Simulation summary

Ru4 adsorbed on clean wurtzite ZnO(10-10), unreacted with the surface by HSE06+D3(BJ)//r²SCAN+rVV10 (remark: the same calculation in r2SCAN+rVV10 missed its lab check; the program warned about an electronic state; its magnetic state differs between methods) -> energy of the heaped or upright form less the flat-lying form -0.02 eV
a 6-atom Au cluster on bare MgO(100), unreacted with the surface by HSE06+D3(BJ)//r²SCAN+rVV10 (remark: the same calculation in r2SCAN+rVV10 missed its lab check; a larger cell may hold a lower, longer shape; the flat form isn't level) -> energy of the heaped or upright form less the flat-lying form 0.15 eV
3-atom Al cluster on CH3-terminated Si(111), with one CH3 per top-layer Si atom, unreacted with the surface by r²SCAN+rVV10 (remark: this method missed its lab check) -> energy of the heaped or upright form less the flat-lying form -0.02 eV
Cu_5/θ-TaN(0001) with 1 ML NH occupying the next N sites, unreacted with the surface by RPBE (remark: the same calculation in r2SCAN+rVV10 missed its lab check; a lower flat form between the capping groups may have been missed; an idealized termination) -> energy of the heaped or upright form less the flat-lying form -0.78 eV
a 6-atom Bi cluster on monolayer WSe2, unreacted with the surface by r²SCAN+rVV10 (remark: this method missed its lab check; the program warned about an electronic state) -> energy of the heaped or upright form less the flat-lying form -2.12 eV
adsorbed ruthenium cluster of 6 atoms on clean monoclinic HfO2(-111), unreacted with the surface by HSE06+D3(BJ)//r²SCAN+rVV10 (remark: the same calculation in r2SCAN+rVV10 missed its lab check; the program warned about an electronic state) -> energy of the heaped or upright form less the flat-lying form -0.94 eV
6-atom Zn cluster on bare Ti-terminated TiN(111), unreacted with the surface by r²SCAN+rVV10 (remark: this method missed its lab check; a larger cell may hold a lower, longer shape; the slab's magnetism may be an artefact) -> energy of the heaped or upright form less the flat-lying form 0.91 eV
cluster of 6 Mo atoms on the bare TiC(100) surface, unreacted with the surface by GGA-PBEsol (remark: the same calculation in r2SCAN+rVV10 missed its lab check) -> energy of the heaped or upright form less the flat-lying form 1.51 eV
cluster of 6 W atoms on a MoS2 monolayer, unreacted with the surface by rev-vdW-DF2 (remark: the same calculation in r2SCAN+rVV10 missed its lab check; rests on an intact structure that is metastable against reacting with the surface) -> energy of the heaped or upright form less the flat-lying form -3.02 eV
Ag ad-cluster of 4 atoms on Ag(111), unreacted with the surface by RPBE (remark: the same calculation in r2SCAN+rVV10 missed its lab check) -> energy of the heaped or upright form less the flat-lying form 0.20 eV
cluster of 5 Sn atoms on α-cristobalite SiO2(101) with 4.9 surface F per nm², unreacted with the surface by rev-vdW-DF2 (remark: the same calculation in r2SCAN+rVV10 missed its lab check; the flat form isn't level) -> energy of the heaped or upright form less the flat-lying form -0.49 eV
a 6-atom Ir cluster on Pt(111), unreacted with the surface by r²SCAN+rVV10 (remark: this method missed its lab check) -> energy of the heaped or upright form less the flat-lying form 0.59 eV
a 4-atom Au cluster on bare ZrN(100), unreacted with the surface by r²SCAN+rVV10 (remark: this method missed its lab check; the program warned about an electronic state) -> energy of the heaped or upright form less the flat-lying form 0.99 eV
supported Pd_4 cluster on bare β-phase Mo2N(001), unreacted with the surface by RPBE (remark: the same calculation in r2SCAN+rVV10 missed its lab check) -> energy of the heaped or upright form less the flat-lying form 1.91 eV
Al_5 on graphene, unreacted with the surface by rev-vdW-DF2 (remark: the same calculation in r2SCAN+rVV10 missed its lab check; a larger cell may hold a lower, longer shape) -> energy of the heaped or upright form less the flat-lying form -0.03 eV
cluster of 4 Al atoms on a WS2 monolayer, unreacted with the surface by rev-vdW-DF2 (remark: the same calculation in r2SCAN+rVV10 missed its lab check) -> energy of the heaped or upright form less the flat-lying form 0.68 eV
Pd_5/(2×2)-O/Ru(0001) (θ_O = 0.25 ML, O at hcp sites), unreacted with the surface by r²SCAN+rVV10 (remark: this method missed its lab check; a larger cell may hold a lower, longer shape; rests on an intact structure that is metastable against reacting with the surface; the slab's magnetism may be an artefact) -> energy of the heaped or upright form less the flat-lying form 1.14 eV
a 2-atom Ir cluster on bare α-Al2O3(0001), unreacted with the surface by rev-vdW-DF2 (remark: the same calculation in r2SCAN+rVV10 missed its lab check; the heaped form may be barely stable, or a saddle; the flat form isn't level) -> energy of the heaped or upright form less the flat-lying form 0.66 eV
a 2-atom Pt cluster on Co(0001), unreacted with the surface by r²SCAN+rVV10 (remark: this method missed its lab check) -> energy of the heaped or upright form less the flat-lying form 3.15 eV
a 4-atom Cu cluster on bare monoclinic ZrO2(-111), unreacted with the surface by r²SCAN+rVV10 (remark: this method missed its lab check) -> energy of the heaped or upright form less the flat-lying form 0.59 eV
a 5-atom Zn cluster on bare AlN(10-10), unreacted with the surface by r²SCAN+rVV10 (remark: this method missed its lab check) -> energy of the heaped or upright form less the flat-lying form 0.71 eV
5-atom Ni cluster on single-layer hexagonal BN, unreacted with the surface by GGA-PBEsol (remark: the same calculation in r2SCAN+rVV10 missed its lab check) -> energy of the heaped or upright form less the flat-lying form -1.43 eV
a 4-atom Bi cluster on Ta(110), unreacted with the surface by r²SCAN+rVV10 (remark: this method missed its lab check) -> energy of the heaped or upright form less the flat-lying form 5.23 eV
Mo_n cluster (n = 2) adsorbed on a 1T-phase PtSe2 monolayer, unreacted with the surface by rev-vdW-DF2 (remark: the same calculation in r2SCAN+rVV10 missed its lab check; rests on an intact structure that is metastable against reacting with the surface) -> energy of the heaped or upright form less the flat-lying form 0.50 eV